Relaxed structures from a DFT study of interstitial Ag at the Zn core of the 30° Shockley partial in ZnS (F-43m)

They can include metastable forms and reference structures, such as a clean host or a free molecule. Learned potentials proposed many of the starting structures, and made any amorphous part.

The defect in the dipole's cell (AgS288Zn288, charge +1), relaxed in r2SCAN:
577
Lattice="20.4859 -18.6917 0.9476 19.2474 18.6917 -1.1336 0 0 15.2456" pbc="T T T"
S 10.461 8.903 -0.543
S 23.713 8.977 -0.451
Zn 25.905 9.782 -0.544
S 25.899 12.084 -0.499
S 14.912 5.799 -0.394
S 21.552 5.852 -0.371
Zn 17.104 6.582 -0.362
Zn 23.725 6.668 -0.431
S 17.103 8.921 -0.395
Zn 12.673 9.663 -0.45
Zn 19.3 9.717 -0.398
S 12.698 12.025 -0.446
S 19.318 12.048 -0.378
Zn 14.918 12.791 -0.385
Zn 21.521 12.854 -0.411
Zn 21.584 3.539 -0.289
S 21.554 15.18 -0.344
Zn 17.187 15.935 -0.306
Zn 19.59 0.401 -0.076
Zn 12.99 0.324 -0.017
S 21.998 -3.513 0.114
Zn 24.188 -2.867 0.097
Zn 17.556 -2.729 0.1
S 26.538 -6.599 0.249
S 15.394 -3.518 0.17
Zn 28.758 -5.862 0.343
S 28.768 -3.453 0.282
S 13.269 -6.65 0.351
Zn 11.036 -2.73 0.388
Zn 8.86 -5.831 0.545
Zn 31.026 -2.784 0.549
S 35.448 -3.553 0.628
S 8.841 -3.538 0.635
Zn 4.52 -2.703 0.736
S 37.778 -0.415 0.749
S 4.584 -0.372 0.845
S 31.234 -0.409 0.754
Zn 35.615 0.38 0.791
Zn 2.425 0.411 0.909
Zn 9.136 0.304 0.959
S 35.74 2.708 0.966
Zn 4.834 3.51 1.092
Zn 31.467 3.605 1.077
S 9.326 2.671 1.221
S 31.442 5.895 1.159
Zn 29.35 0.674 1.263
S 29.222 2.896 1.267
Zn 7.122 6.574 1.259
Zn 27.024 6.706 1.334
Ag 25.777 -0.774 1.446
S 11.563 5.75 1.422
S 27.012 9 1.351
Zn 24.814 12.878 1.42
Zn 11.571 3.361 1.467
S 18.241 5.824 1.55
S 24.851 5.873 1.469
Zn 13.764 6.536 1.5
Zn 20.422 6.623 1.536
S 13.779 8.896 1.463
S 20.413 8.947 1.506
Zn 15.984 9.678 1.507
Zn 22.604 9.755 1.461
S 16.011 12.024 1.521
S 22.611 12.073 1.488
Zn 18.22 12.818 1.531
S 16.118 2.703 1.611
S 22.721 2.741 1.628
Zn 18.288 3.493 1.637
Zn 24.858 3.572 1.577
S 18.265 15.155 1.594
Zn 20.479 15.964 1.57
S 20.723 -0.407 1.844
Zn 16.306 0.373 1.826
S 14.168 -0.417 1.891
Zn 22.833 0.452 1.855
S 23.082 -15.943 2.02
Zn 18.706 -15.175 2.049
S 18.69 -3.51 2.014
Zn 20.861 -2.741 2.017
S 18.76 -12.844 2.12
S 25.373 -12.832 2.12
Zn 20.97 -12.057 2.099
S 20.989 -9.715 2.122
Zn 23.195 -8.954 2.135
S 16.557 -6.621 2.147
S 23.199 -6.595 2.106
Zn 18.741 -5.842 2.097
S 25.428 -3.477 2.084
Zn 14.259 -2.733 2.072
Zn 14.412 -12.041 2.197
S 14.391 -9.736 2.239
S 27.625 -9.748 2.205
Zn 16.584 -8.941 2.162
Zn 25.415 -5.905 2.155
Zn 29.846 -9.016 2.299
S 29.859 -6.638 2.264
Zn 12.16 -5.868 2.264
S 12.126 -3.584 2.256
Zn 27.756 -2.886 2.274
Zn 9.974 -8.926 2.38
S 9.956 -6.63 2.434
Zn 32.086 -5.904 2.404
S 32.12 -3.537 2.461
Zn 34.366 -2.782 2.537
S 27.912 -0.481 2.52
S 5.581 -3.502 2.628
Zn 7.797 -2.692 2.561
S 7.835 -0.388 2.746
S 34.496 -0.434 2.685
Zn 32.366 0.4 2.725
Zn 38.882 0.392 2.665
S 1.318 -0.39 2.806
Zn 5.706 0.405 2.756
Zn 34.685 3.514 2.879
S 5.929 2.745 2.998
S 32.463 2.716 2.965
Zn 8.201 3.425 3.112
Zn 30.35 6.677 3.085
Zn 28.122 3.638 3.23
S 8.22 5.798 3.173
S 28.138 5.919 3.22
Zn 10.448 6.523 3.312
S 10.46 8.897 3.271
Zn 25.903 9.775 3.27
S 25.898 12.078 3.313
S 12.764 2.661 3.415
S 14.909 5.798 3.417
S 21.552 5.844 3.441
Zn 17.101 6.581 3.449
Zn 23.726 6.659 3.38
S 17.101 8.92 3.415
S 23.712 8.968 3.359
Zn 12.671 9.661 3.362
Zn 19.297 9.716 3.413
S 12.697 12.022 3.366
S 19.316 12.048 3.432
Zn 14.916 12.79 3.428
Zn 21.519 12.853 3.4
S 26.004 2.731 3.457
Zn 14.946 3.449 3.495
Zn 21.59 3.528 3.541
S 21.553 15.18 3.466
Zn 17.186 15.934 3.506
S 19.435 2.714 3.553
S 10.932 -0.544 3.693
S 17.442 -0.406 3.746
Zn 19.591 0.391 3.739
S 24.047 -0.402 3.758
Zn 12.989 0.323 3.793
S 19.775 -15.965 3.948
Zn 21.995 -15.172 3.929
S 22.017 -3.507 3.921
Zn 17.553 -2.733 3.913
S 22.057 -12.832 4.001
Zn 17.676 -12.059 4.032
Zn 24.276 -12.071 4.025
S 24.299 -9.719 4.044
Zn 19.878 -8.95 4.029
S 19.865 -6.614 4.003
Zn 22.058 -5.855 4.009
S 15.391 -3.523 3.981
Zn 24.203 -2.774 3.983
Zn 26.186 0.481 3.98
S 15.471 -12.859 4.092
S 17.68 -9.732 4.062
Zn 26.519 -8.992 4.107
S 26.533 -6.621 4.076
Zn 15.437 -5.838 4.056
Zn 13.287 -8.958 4.155
S 13.265 -6.658 4.162
Zn 28.77 -5.942 4.193
S 28.818 -3.577 4.202
Zn 11.035 -2.733 4.199
S 11.078 -9.718 4.27
Zn 8.858 -5.834 4.357
S 35.447 -3.554 4.441
S 8.84 -3.542 4.446
Zn 31.042 -2.809 4.39
Zn 4.519 -2.703 4.547
S 31.204 -0.436 4.61
S 37.774 -0.416 4.562
Zn 35.61 0.375 4.607
S 4.582 -0.372 4.656
Zn 2.423 0.411 4.72
Zn 9.136 0.302 4.77
S 35.736 2.705 4.775
Zn 29.204 0.533 4.944
Zn 4.833 3.508 4.903
Zn 31.447 3.573 4.892
S 9.325 2.669 5.033
S 31.435 5.869 4.971
S 29.236 2.8 5.09
Zn 7.121 6.57 5.073
Zn 27.025 6.692 5.142
S 11.562 5.748 5.235
S 27.012 8.989 5.162
Zn 24.813 12.876 5.23
Zn 11.571 3.36 5.279
S 24.851 5.865 5.274
Zn 13.763 6.535 5.311
Zn 20.42 6.621 5.344
S 13.778 8.895 5.274
S 20.411 8.945 5.315
Zn 15.983 9.678 5.318
Zn 22.602 9.752 5.269
S 16.011 12.024 5.333
S 22.61 12.071 5.297
Zn 18.219 12.819 5.341
S 16.116 2.702 5.421
S 22.733 2.722 5.439
Zn 18.288 3.49 5.446
Zn 24.877 3.562 5.357
S 18.239 5.822 5.359
S 18.265 15.156 5.405
Zn 20.479 15.965 5.381
S 20.733 -0.406 5.649
Zn 16.304 0.371 5.636
S 14.166 -0.418 5.702
Zn 22.875 0.411 5.667
S 23.081 -15.944 5.831
S 18.69 -3.512 5.823
Zn 20.865 -2.74 5.816
S 27.348 -0.417 5.838
Zn 18.701 -15.178 5.859
S 18.756 -12.847 5.931
S 25.371 -12.835 5.931
Zn 20.966 -12.061 5.91
S 20.983 -9.722 5.933
Zn 23.189 -8.961 5.947
S 23.186 -6.611 5.917
Zn 18.739 -5.843 5.907
S 25.365 -3.512 5.887
Zn 14.257 -2.735 5.882
Zn 14.401 -12.053 6.008
S 27.625 -9.756 6.02
Zn 16.579 -8.945 5.973
S 16.555 -6.625 5.958
Zn 25.392 -5.876 5.968
Zn 27.576 -2.79 5.996
S 14.387 -9.745 6.05
Zn 29.85 -9.039 6.126
S 29.877 -6.672 6.108
Zn 12.158 -5.872 6.075
S 12.125 -3.587 6.067
Zn 9.972 -8.932 6.189
S 9.954 -6.635 6.244
Zn 32.095 -5.915 6.225
S 32.139 -3.551 6.296
S 5.58 -3.503 6.439
Zn 34.375 -2.781 6.356
Zn 7.796 -2.694 6.372
S 34.487 -0.433 6.501
Zn 32.353 0.411 6.531
Zn 38.881 0.392 6.476
S 1.317 -0.389 6.617
S 7.835 -0.389 6.557
Zn 5.706 0.405 6.566
Zn 34.689 3.516 6.691
S 5.929 2.745 6.81
S 32.471 2.722 6.783
Zn 8.201 3.424 6.924
Zn 30.348 6.671 6.89
Zn 28.125 3.611 7.01
S 8.221 5.796 6.986
S 28.142 5.9 7.025
Zn 10.45 6.517 7.13
S 10.466 8.889 7.095
Zn 25.902 9.774 7.076
S 25.897 12.077 7.122
S 12.763 2.66 7.227
S 14.908 5.797 7.228
S 21.55 5.841 7.247
Zn 23.724 6.657 7.178
S 17.1 8.92 7.225
S 23.711 8.968 7.166
Zn 12.676 9.657 7.178
Zn 19.296 9.718 7.22
S 12.705 12.017 7.187
S 19.316 12.049 7.242
Zn 14.921 12.789 7.242
Zn 21.518 12.856 7.208
S 25.999 2.747 7.267
Zn 14.944 3.449 7.304
Zn 21.596 3.522 7.333
Zn 17.1 6.581 7.257
S 21.553 15.182 7.276
Zn 17.191 15.935 7.319
S 19.436 2.714 7.361
S 10.93 -0.545 7.503
Zn 19.595 0.389 7.537
S 17.444 -0.406 7.555
S 24.022 -0.408 7.564
Zn 12.988 0.322 7.603
Zn 26.14 0.458 7.623
Zn 21.995 -15.171 7.74
S 22.008 -3.507 7.731
Zn 17.554 -2.733 7.72
S 19.775 -15.964 7.758
S 22.058 -12.831 7.812
Zn 17.677 -12.058 7.843
Zn 24.278 -12.068 7.836
Zn 19.877 -8.95 7.839
S 19.862 -6.615 7.814
Zn 22.054 -5.852 7.814
S 15.391 -3.523 7.791
Zn 24.196 -2.753 7.762
S 15.472 -12.858 7.904
S 17.679 -9.732 7.873
S 24.303 -9.716 7.855
Zn 26.521 -8.978 7.915
S 26.532 -6.61 7.88
Zn 15.437 -5.839 7.866
S 28.767 -3.48 7.917
Zn 13.286 -8.96 7.965
S 13.265 -6.659 7.973
Zn 28.75 -5.869 7.974
Zn 11.034 -2.734 8.009
S 11.078 -9.722 8.079
Zn 8.857 -5.835 8.167
Zn 31.01 -2.797 8.185
S 35.454 -3.555 8.258
S 8.84 -3.542 8.257
Zn 4.519 -2.702 8.357
S 31.19 -0.419 8.421
S 37.775 -0.415 8.374
Zn 35.611 0.377 8.414
S 4.584 -0.371 8.467
Zn 2.425 0.412 8.53
Zn 9.136 0.302 8.582
S 35.741 2.707 8.586
Zn 4.835 3.511 8.714
Zn 31.471 3.599 8.704
S 9.326 2.669 8.845
S 31.443 5.89 8.783
Zn 29.271 0.621 8.901
S 29.249 2.863 8.921
Zn 7.123 6.576 8.882
Zn 27.025 6.695 8.936
S 27.013 8.992 8.967
Zn 24.814 12.88 9.038
Zn 11.572 3.358 9.092
Zn 24.868 3.576 9.143
S 11.565 5.746 9.051
S 24.848 5.878 9.08
Zn 13.766 6.533 9.125
Zn 20.416 6.627 9.144
S 13.783 8.892 9.09
S 20.41 8.951 9.123
Zn 15.987 9.676 9.131
Zn 22.599 9.762 9.07
S 16.016 12.022 9.146
S 22.61 12.078 9.105
S 16.114 2.702 9.231
S 22.728 2.729 9.246
Zn 18.285 3.492 9.248
S 18.237 5.824 9.168
Zn 18.224 12.818 9.154
S 18.269 15.154 9.217
Zn 20.483 15.965 9.193
Zn 16.301 0.371 9.44
Zn 22.868 0.409 9.416
S 14.164 -0.418 9.512
S 20.724 -0.401 9.461
S 27.358 -0.4 9.495
S 23.082 -15.943 9.642
S 18.688 -3.51 9.635
Zn 20.86 -2.735 9.616
Zn 18.706 -15.176 9.67
S 18.759 -12.845 9.742
S 25.374 -12.832 9.742
Zn 20.969 -12.058 9.72
S 20.986 -9.719 9.744
S 23.189 -6.605 9.725
Zn 18.74 -5.841 9.716
S 25.365 -3.495 9.684
Zn 14.258 -2.735 9.693
Zn 14.41 -12.043 9.819
S 27.627 -9.748 9.828
Zn 23.192 -8.955 9.755
Zn 16.583 -8.941 9.784
S 16.556 -6.622 9.769
Zn 25.393 -5.862 9.768
Zn 27.578 -2.779 9.769
S 14.39 -9.737 9.862
Zn 29.845 -9.009 9.928
S 29.862 -6.631 9.894
Zn 12.159 -5.87 9.885
S 12.125 -3.586 9.878
Zn 9.973 -8.93 9.997
Zn 32.089 -5.903 10.03
S 9.955 -6.633 10.054
S 32.124 -3.537 10.092
S 5.581 -3.5 10.25
Zn 34.367 -2.781 10.162
Zn 7.797 -2.692 10.183
S 34.49 -0.431 10.311
Zn 32.364 0.42 10.339
Zn 38.887 0.394 10.284
S 1.321 -0.389 10.428
S 7.835 -0.387 10.369
Zn 5.707 0.407 10.378
Zn 34.7 3.522 10.501
S 5.93 2.747 10.622
S 32.48 2.73 10.594
Zn 8.202 3.427 10.736
Zn 30.354 6.687 10.7
Zn 28.118 3.658 10.822
S 8.222 5.802 10.796
S 28.14 5.936 10.838
Zn 10.449 6.528 10.938
S 10.462 8.904 10.897
Zn 25.906 9.783 10.88
S 25.899 12.086 10.931
S 12.766 2.66 11.04
S 14.912 5.797 11.041
Zn 23.713 6.689 10.967
S 17.105 8.92 11.039
S 23.709 8.993 10.971
Zn 12.675 9.662 10.986
Zn 19.301 9.717 11.034
S 12.702 12.023 10.99
Zn 21.522 12.854 11.023
S 25.997 2.772 11.06
Zn 14.947 3.449 11.117
Zn 21.577 3.548 11.113
S 21.545 5.861 11.052
Zn 17.104 6.581 11.07
S 19.319 12.048 11.056
Zn 14.921 12.789 11.051
S 21.555 15.181 11.09
Zn 17.191 15.935 11.128
S 19.429 2.719 11.17
S 10.933 -0.542 11.315
S 24.035 -0.398 11.34
Zn 19.573 0.395 11.332
Zn 26.156 0.473 11.268
S 17.432 -0.406 11.366
Zn 12.991 0.323 11.416
S 22.01 -3.502 11.538
Zn 17.554 -2.733 11.531
S 19.779 -15.963 11.569
Zn 21.998 -15.169 11.551
S 22.061 -12.829 11.623
Zn 24.28 -12.065 11.647
Zn 19.88 -8.947 11.649
S 19.864 -6.611 11.625
Zn 22.057 -5.851 11.62
S 15.391 -3.521 11.604
Zn 24.193 -2.751 11.551
S 15.477 -12.852 11.715
Zn 17.682 -12.054 11.654
S 17.682 -9.728 11.685
S 24.304 -9.712 11.665
Zn 26.523 -8.975 11.723
S 26.534 -6.604 11.682
Zn 15.439 -5.836 11.677
S 28.758 -3.454 11.714
Zn 13.29 -8.953 11.776
S 13.267 -6.653 11.784
Zn 28.75 -5.854 11.776
Zn 11.036 -2.731 11.821
S 11.081 -9.708 11.89
Zn 8.86 -5.83 11.977
Zn 31.01 -2.789 11.989
S 35.453 -3.554 12.062
S 8.842 -3.538 12.068
Zn 4.521 -2.702 12.17
S 31.183 -0.406 12.226
S 37.783 -0.415 12.181
Zn 35.624 0.382 12.218
S 4.584 -0.371 12.279
Zn 2.425 0.413 12.342
Zn 9.137 0.304 12.393
S 35.746 2.71 12.398
Zn 4.835 3.513 12.526
Zn 31.485 3.614 12.511
S 31.446 5.902 12.593
Zn 29.278 0.654 12.709
S 9.327 2.671 12.656
S 29.252 2.888 12.719
Zn 7.123 6.579 12.694
Zn 27.029 6.728 12.748
S 27.015 9.018 12.779
Zn 11.572 3.362 12.902
Zn 24.843 3.664 12.892
S 11.565 5.751 12.858
S 24.839 5.942 12.875
Zn 13.766 6.536 12.935
S 13.782 8.895 12.898
S 20.414 8.95 12.94
Zn 15.987 9.677 12.942
Zn 22.605 9.757 12.893
S 22.613 12.075 12.921
Zn 24.816 12.879 12.851
S 16.117 2.704 13.046
S 22.719 2.778 13.04
S 18.242 5.825 12.984
Zn 20.422 6.626 12.964
S 16.014 12.023 12.957
Zn 18.223 12.818 12.965
S 18.266 15.155 13.028
Zn 20.481 15.965 13.005
Zn 22.779 0.484 13.064
Zn 18.288 3.495 13.064
S 27.347 -0.39 13.234
S 14.167 -0.416 13.326
S 20.706 -0.402 13.267
Zn 16.305 0.374 13.26
S 18.691 -3.507 13.447
Zn 20.865 -2.742 13.422
S 23.082 -15.941 13.454
Zn 18.71 -15.174 13.482
Zn 20.971 -12.057 13.532
S 23.189 -6.603 13.536
Zn 18.742 -5.839 13.527
S 25.37 -3.503 13.477
Zn 14.26 -2.731 13.505
S 18.762 -12.843 13.554
S 25.374 -12.829 13.554
Zn 14.415 -12.037 13.63
S 20.987 -9.717 13.555
S 27.627 -9.742 13.639
Zn 23.193 -8.957 13.566
Zn 16.586 -8.938 13.595
S 16.559 -6.618 13.581
Zn 25.397 -5.882 13.572
Zn 27.579 -2.796 13.588
S 14.393 -9.731 13.673
Zn 29.845 -9.004 13.735
S 29.86 -6.623 13.696
Zn 12.163 -5.864 13.697
S 12.127 -3.581 13.69
Zn 9.978 -8.918 13.81
Zn 32.09 -5.901 13.837
S 9.958 -6.623 13.867
S 32.126 -3.534 13.892
Zn 34.371 -2.779 13.968
Zn 7.798 -2.691 13.995
S 5.582 -3.5 14.062
S 34.508 -0.431 14.111
Zn 32.393 0.43 14.133
Zn 38.885 0.394 14.098
S 1.32 -0.389 14.24
S 7.836 -0.387 14.18
Zn 5.707 0.407 14.19
Zn 34.702 3.524 14.313
S 5.93 2.747 14.433
S 32.48 2.737 14.401
Zn 25.861 0.722 14.532
Zn 8.202 3.427 14.546
Zn 30.359 6.697 14.515
Zn 28.144 3.691 14.614
S 8.222 5.802 14.606
S 28.14 5.963 14.647
Zn 10.449 6.527 14.746
S 25.964 2.915 14.829
S 12.765 2.662 14.85
Zn 14.947 3.451 14.93
S 19.435 2.72 14.986
S 10.932 -0.541 15.128
S 23.933 -0.405 15.116
S 17.445 -0.403 15.181
S 19.778 -15.963 15.382
Zn 21.998 -15.169 15.364
S 22.061 -12.828 15.435
S 19.863 -6.614 15.438
Zn 22.055 -5.867 15.436
S 15.478 -12.85 15.526
Zn 17.683 -12.054 15.466
Zn 24.28 -12.064 15.459
S 17.682 -9.728 15.496
S 24.305 -9.709 15.477
Zn 19.88 -8.951 15.462
Zn 26.525 -8.978 15.536
Zn 15.441 -5.833 15.49
Zn 13.294 -8.949 15.589
S 11.083 -9.701 15.703
